Computed values

crystal & space group & method & result \\
\hline
Cd4Be3Si3O12Se & P-43n & r2SCAN meta-GGA & pressure derivative of the band gap 38.5 meV/GPa; calculated dE_g/d ln V -4.71 eV; calculated V(∂E_g^dir/∂V) -5.18 eV; bulk modulus of elasticity 123 GPa \\
Ca3BiTe4 & I4/mmm & r2SCAN+rVV10 & single-crystal elastic constant C11 94.8 GPa; single-crystal elastic constant C12 25.5 GPa; single-crystal elastic constant C13 11.6 GPa; single-crystal elastic constant C33 114 GPa; single-crystal elastic constant C44 14.0 GPa; single-crystal elastic constant C66 11.5 GPa \\
CaBi2O5 & C2/c & HSE06 hybrid DFT & calculated E_g (direct) 0.68 eV; calculated E_g^SOC 0.46 eV; calculated min. direct gap (incl. SOC) 0.66 eV \\
Sc6UO12 & R-3 & r2SCAN meta-GGA & ratio of bulk to shear moduli (K/G) 2.37; longitudinal wave velocity 7.18 km s⁻¹; transverse speed of sound 3.73 km s⁻¹; v_m 4.17 km s⁻¹; Debye temperature 544 K; lower limit of lattice thermal conductivity 1.6 W/(m K) \\
HfTiBiP & P-3m1 & r2SCAN meta-GGA & ħω_p 2.26 eV; v_F,rms 3.70 ×10⁵ m/s; figure of merit ρ_0λ 39.2 ×10⁻¹⁶ Ω m²; minimum plasma energy ħω_p 2.08 eV; Drude plasma energy (maximum over directions) 2.35 eV; best-axis ρλ 36.1 ×10⁻¹⁶ Ω m² \\
CaLa2Ag3 & P4/mmm & r2SCAN meta-GGA & volume-normalized absorption cross section of a small nanosphere in water (400–700 nm) 30 μm²/μm³; volume-normalized absorption cross section of a small nanosphere in water (700–1350 nm) 7.3 μm²/μm³ \\
BaPd5Sb2 & Immm & r2SCAN meta-GGA & ρλ figure of merit along the worst transport axis 32.2 ×10⁻¹⁶ Ω m² \\
BaVO2(PO4) & P21/c & r2SCAN meta-GGA & ratio of bulk to shear moduli (K/G) 2.17; longitudinal wave velocity 5.28 km s⁻¹; transverse speed of sound 2.82 km s⁻¹; v_m 3.15 km s⁻¹; Debye temperature 391 K; lower limit of lattice thermal conductivity 1.1 W/(m K) \\
ordered NiGa0.5Al1.5 & P-4m2 & r2SCAN meta-GGA & ρλ figure of merit along the worst transport axis 9.25 ×10⁻¹⁶ Ω m² \\
ZrPd6Al & P4/mmm & r2SCAN meta-GGA & ρλ figure of merit along the worst transport axis 25.5 ×10⁻¹⁶ Ω m² \\
Sr2Pd3BiSb4 & P-4m2 & r2SCAN+rVV10 & ħω_p 2.79 eV; v_F,rms 4.28 ×10⁵ m/s; figure of merit ρ_0λ 30.9 ×10⁻¹⁶ Ω m²; minimum plasma energy ħω_p 1.80 eV; Drude plasma energy (maximum over directions) 3.17 eV; best-axis ρλ 25.5 ×10⁻¹⁶ Ω m² \\
Y6CuAg5 & Immm & r2SCAN meta-GGA & imaginary part of the dielectric constant due to interband transitions at 0.5 eV 55; imaginary part of the dielectric constant due to interband transitions at 0.75 eV 52; imaginary part of the dielectric constant due to interband transitions at 1 eV 25; imaginary part of the dielectric constant due to interband transitions at 1.25 eV 10; imaginary part of the dielectric constant due to interband transitions at 1.5 eV 6.5; imaginary part of the dielectric constant due to interband transitions at 2 eV 5.9 \\
K3MgIn3Cl8 & R-3m & HSE06 hybrid DFT & calculated band gap 4.03 eV \\
CaBi6O4(PO4)4 & P-1 & r2SCAN meta-GGA & m_e* 1.70 m₀ \\
Y4CoPd3 & Pmm2 & r2SCAN meta-GGA & modulus of rigidity 27.6 GPa; modulus of elasticity in tension 74.2 GPa; ν 0.35; mass density 6.97 g/cm^3; bulk modulus of elasticity 79.8 GPa; universal elastic anisotropy index 0.68 \\
LuFe6Sn6 & P6/mmm & r2SCAN meta-GGA & ħω_p 2.47 eV; v_F,rms 3.10 ×10⁵ m/s; figure of merit ρ_0λ 26.9 ×10⁻¹⁶ Ω m²; minimum plasma energy ħω_p 2.30 eV; Drude plasma energy (maximum over directions) 2.77 eV; best-axis ρλ 25.1 ×10⁻¹⁶ Ω m² \\
Sc2GeSb & Cmcm & r2SCAN meta-GGA & absolute value of eQV_zz/h at the antimony nucleus 30.2 MHz; highest-frequency Sb NQR line 9.02 MHz \\
Nb4WRh & P2/m & r2SCAN meta-GGA & calculated E_g^SOC 0.00 eV \\
NiRu5Ga6 & Immm & r2SCAN meta-GGA & volume 13.3 Å^3/atom \\
Mg6ZrBi & Amm2 & r2SCAN meta-GGA & modulus of rigidity 25.3 GPa; modulus of elasticity in tension 64.7 GPa; ν 0.28; mass density 4.03 g/cm^3; bulk modulus of elasticity 48.4 GPa; universal elastic anisotropy index 1.8 \\
K2B2S7 & C2/c & r2SCAN meta-GGA & VB1–VB2 splitting 0.04 eV \\
SrZrP2 & R3m & r2SCAN meta-GGA & imaginary part of the dielectric constant due to interband transitions at 3 eV 6.3; imaginary part of the dielectric constant due to interband transitions at 5 eV 8.5 \\
NaAc5S8 & I-4 & r2SCAN + spin-orbit coupling & r²SCAN energy gap with spin-orbit interaction 2.62 eV \\
La3Cu4Al4 & I-43m & r2SCAN meta-GGA & single-crystal elastic constant C11 139 GPa; single-crystal elastic constant C12 44.6 GPa; single-crystal elastic constant C44 22.3 GPa \\
Mg3Pd4Ga & I4/mmm & r2SCAN meta-GGA & absolute value of eQV_zz/h at the gallium nucleus 1.16 MHz; highest-frequency Ga NQR line 0.581 MHz \\
NaBiCd2O4 & I-4m2 & r2SCAN shifted to the HSE06 gap + spin-orbit coupling & calculated absorption onset relative to the band gap 0.00 eV; energy at which direct absorption first reaches 10 per micrometre 2.51 eV; absorption coefficient at 589 nm from direct transitions 7.2 per μm; limiting efficiency of a 0.5-micrometre-thick solar cell based on the direct absorption spectrum 24.7 % \\
Cs2Li2NiF6 & C2/m & r2SCAN+U & ⟨q_Bader⟩(Cs) 0.90 e; ⟨q_Bader⟩(Li) 0.91 e; ⟨q_Bader⟩(Ni) 1.50 e; ⟨q_Bader⟩(F) -0.85 e \\
GaTe & R3m & r2SCAN+rVV10 & number of electrons in occupied 4s states per Ga atom 1.2; occupied Ga 4s band center relative to the valence band maximum -7.11 eV; number of electrons in occupied 4p states per Ga atom 1.9; number of electrons in occupied 5s states per Te atom 1.7; occupied Te 5s band center relative to the valence band maximum -11.59 eV; number of electrons in occupied 5p states per Te atom 4.2 \\
Hf6AlSn2 & P-62m & r2SCAN meta-GGA & density of states at the Fermi level with spin-orbit coupling 0.50 per eV per atom \\
NdRu2P2 & I4/mmm & r2SCAN meta-GGA & spectral reflectance R(λ) at 450 nm 43 %; spectral reflectance R(λ) at 550 nm 43 %; spectral reflectance R(λ) at 633 nm 41 %; spectral reflectance R(λ) at 650 nm 42 % \\
Na2Hg(HF2)F4 & Pnnm & r2SCAN meta-GGA & m_h* along c 10 m₀; hole effective mass along [010] 27 m₀ \\
Cm2Rh3Cu & R-3m & r2SCAN meta-GGA & volume 17.5 Å^3/atom \\